Simulation summary

Crystal, Space group, System, Theory, Adsorption energy of whole N2 in RPBE [eV]
ZrNiAl-type ScRuSi, -, (11-21)-oriented surface, RPBE, -0.37
A15 Mo3Os, Pm-3n, (100)-oriented surface, RPBE, -1.30
hexagonal YNi2Zn3, P6/mmm, (10-10)-oriented surface, RPBE, -0.21
hexagonal Mo3Fe3SiP2, P-62m, (11-21)-oriented surface, RPBE, -0.49
rhombohedral Ca2Fe9Al8, R-3m, (10-11)-oriented surface, RPBE, -0.78
Ba4SrNiBi2, Pbam, (100) surface, RPBE, -0.73
Sc2Ru3Si, P63/mmc, (0001) surface, RPBE, -0.56
orthorhombic PrOs2B2, Fddd, (111)-oriented surface, RPBE, -1.05
orthorhombic Er3Co2Ge3, Cmcm, (010)-oriented surface, RPBE, -0.23
orthorhombic Sc2Ni2In, Cmmm, (010)-oriented surface, RPBE, -1.07
monoclinic YNiZn11, C2/m, (110)-oriented surface, RPBE, -0.30
hexagonal CaMg4Zn, P-6m2, (10-10)-oriented surface, RPBE, -0.21